Simulation summary

When the (001) facet of chromium hafnium carbide Cr$_{2}$Hf$_{2}$C$_{3}$ [C2/m, #12] (4.8 Å thick layer) is calculated with PET-OMat-S (machine-learned potential), the surface energy σ is 2.15 J/m2.

When a neutral V$_{\mathrm{Zn}}$ center (site 6 of 7) in ordered Mg$_{0.125}$Zn$_{0.875}$O [Cm, #8] (32-atom cell, μ$_{i}$ = μ$_{i}$(pure element)) is calculated with PET-OMat-S+D3(BJ) (machine-learned potential), the E$_{form}$ is 5.55 eV.

When Y$_{4}$PdZn$_{2}$Al intermetallic [R$\bar{3}$m, #166] is calculated with PET-OMat-S (machine-learned potential), the minimum optical phonon frequency ω$_{min}$ at the Γ point (imaginary modes negative) is 58.89 1/cm.

We ran Hartree-Fock on the mercury zinc telluride Hg$_{5}$ZnTe$_{6}$ [P3m1, #156] and found that its computed widest band gap in the vicinity of the Fermi level is 5.720 eV and its computed highest occupied to lowest unoccupied eigenvalue gap is 5.720 eV.

We ran HSE06 on Sc$_{2}$TiPt$_{9}$ intermetallic [P4/mmm, #123] and found that its DOS within ~0.4 eV of E$_{F}$ is 0.424 states/eV per atom.

When Fe substituting for Mn in FrRbMnF5 [Pmmm] (1 in 4) is calculated with r2SCAN+rVV10, the computed widest band gap in the vicinity of the Fermi level is 1.335 eV and the computed highest occupied to lowest unoccupied eigenvalue gap is 1.335 eV.

When an isolated sheet of ordered CrSeCl$_{0.5}$I$_{0.5}$ [Pmm2, #25] (1 monolayer) is calculated with revTPSS (remark: doubtful), the ionization potential (IP) is 6.16 eV.

We ran vdW-DF2 on a neutral O$_{\mathrm{i}}$ center in TaFePt$_{14}$ intermetallic [P4/mmm, #123] (32-atom cell, μ$_{i}$ = μ$_{i}$(pure element)) (remark: doubtful: it includes the strain energy of another functional's geometry) and found that its E$_{form}$ is 3.57 eV.